{"formula": "V_O near the a-La2O3/a-SiO2 interface", "case": "2-coordinated site (all Si) in amorphous SiO2, 3.3 Å away from interface 1", "xc": "HSE06", "remark": "one site in one model; a metastable level; this method missed its lab check; includes rebonding", "energy of the vertical +1 → 0 charge transition level measured from the valence band edge of amorphous La2O3 [eV]": 3.48, "relaxation energy after the vertical transition from charge +1 to 0 [eV]": 3.21, "mass-weighted atomic displacement on charge capture or emission, ΔQ (+1/0) [amu^½ Å]": 10.9}